two-layer slab of CdI2-type CaBr2 stacked parallel as AbC BcA, sites lettered from the bottom, anions in capitals / optB86b-vdW (remark: not checked against measurements; sensitive to the choice of valence shells) / relative energy with respect to AbC AbC stacking: -0.69 meV per unit cell / interlayer separation measured between the facing planes of atoms: 3.143 Å
a bilayer of ZrSSe (S-Zr-Se from the bottom) in AbC CaB stacking, sites lettered from the bottom, anions in capitals / rev-vdW-DF2 (remark: not checked against measurements; sensitive to the choice of valence shells) / relative energy with respect to AbC AbC stacking: 82.51 meV per unit cell / interlayer separation measured between the facing planes of atoms: 3.522 Å
bilayer of SnSSe (Se-Sn-S from the bottom) on PtSe2 in AbC CaB stacking, sites lettered from the bottom, anions in capitals, strained to a common lattice / HSE06-D3(BJ) on r²SCAN+rVV10 geometries (remark: not checked against measurements; sensitive to the layer spacing, which this method didn't relax) / relative energy with respect to AbC AbC stacking: 154.06 meV per unit cell
AbC BcA-stacked ZrSSe/ZrSe2 heterobilayer with ZrSSe on top, ordered Se-Zr-S from the bottom, sites lettered from the bottom, anions in capitals, strained to a common lattice / r²SCAN+rVV10 (remark: not checked against measurements) / relative energy with respect to AbC AbC stacking: 27.06 meV per unit cell / interlayer separation measured between the facing planes of atoms: 3.246 Å / electrostatic potential offset between vacuum plateaus (top minus bottom): 81.9 mV / interlayer shear frequency ω_S in the rigid-layer model: 10.8 cm^-1 / out-of-plane rigid-layer mode frequency: 31.5 cm^-1 / interlayer charge transfer (electrons moved from the lower to the upper layer): 0.17 ×10¹² cm⁻²
bilayer of BiTeBr (Te-Bi-Br from the bottom) midway between AbC AbC and AbC BcA stacking, sites lettered from the bottom, anions in capitals / optB86b-vdW (remark: not checked against measurements; sensitive to the choice of valence shells) / relative energy with respect to AbC AbC stacking: 24.80 meV per unit cell / interlayer separation measured between the facing planes of atoms: 3.234 Å
PtSSe (Se-Pt-S from the bottom) on PtS2 bilayer with the top layer displaced halfway from the AbC AbC toward the AbC BcA stacking, sites lettered from the bottom, anions in capitals, strained to a common lattice / LDA (remark: not checked against measurements) / relative energy with respect to AbC AbC stacking: 72.75 meV per unit cell / interlayer separation measured between the facing planes of atoms: 2.926 Å / electrostatic potential offset between vacuum plateaus (top minus bottom): -491.2 mV
a bilayer of PtSSe (Se-Pt-S from the bottom) on ZrS2 midway between AbC AbC and AbC BcA stacking, sites lettered from the bottom, anions in capitals, strained to a common lattice / optB86b-vdW (remark: not checked against measurements; sensitive to the choice of valence shells) / relative energy with respect to AbC AbC stacking: 29.46 meV per unit cell / interlayer separation measured between the facing planes of atoms: 3.095 Å
a bilayer of BiTeCl (Cl-Bi-Te from the bottom) on BiTeCl (Te-Bi-Cl from the bottom) with its upper layer shifted 5/6 of the cell's long diagonal from AbC CaB stacking, sites lettered from the bottom, anions in capitals, AbC AbC is at 1/3 / r²SCAN+rVV10 (remark: not checked against measurements) / relative energy with respect to AbC AbC stacking: 56.05 meV per unit cell / interlayer separation measured between the facing planes of atoms: 3.280 Å